DFT results

We ran r²SCAN on an O atom (bonded to 1 In, 1 Ga and 1 Zn; 3.74 Å from the defect) at interstitial H (charge -1; as a hydroxyl; nearest metals Zn at 2.4 Å, Zn at 2.4 Å, Zn at 2.5 Å, Zn at 2.5 Å and Ga at 2.6 Å) in a-InGaZnO4 (low density, 4.75 g/cc) (remark: not checked against measurements; a learned potential made the glass; it may ionize in a larger cell; metals trap two of the electrons, and in HSE06 such forms are almost never as stable as charge +1; without the cell's charged background, about 0.2 eV higher per unit of positive charge; with the core hole its sign may differ) and found that its O 1s binding energy shift in the initial-state approximation, relative to the O mean in the pristine film is 0.01 eV and its O 1s BE shift (initial state only, same atom, defective minus pristine) is 0.03 eV.